Computed values

- H transfer from adsorbed cyclo[CCCH2CHCHCHCHCH] to the Si-terminated IrSi(011) surface (indexed with b < a < c) to form adsorbed cyclo[CCCHCHCHCHCHCH]: RPBE//rev-vdW-DF2 (remark: the barrier may be far too high, as the path may not begin at the reactant's lowest pose) intrinsic activation energy of the surface step, from the adsorbed reactant 1.32 eV
- amorphous indium gallium zinc oxide with an atomic ratio of In:Ga:Zn = 1:3:6, O atom (bonded to 1 Ga and 2 Zn; 2.84 Å from the defect) at interstitial H (charge -1; as H on metal; nearest metals Zn at 1.6 Å, Ga at 2.4 Å, Zn at 2.8 Å, Zn at 2.9 Å and Zn at 3.0 Å): r2SCAN (remark: not checked against measurements; a learned potential made the glass; usually not the lowest form at this charge; without the cell's charged background, about 0.2 eV higher per unit of positive charge; with the core hole its sign may differ) initial-state O 1s core-level binding energy shift relative to the O average in the defect-free film -0.33 eV, initial-state contribution to the O 1s binding energy shift, referenced to the same atom with no defect present -0.07 eV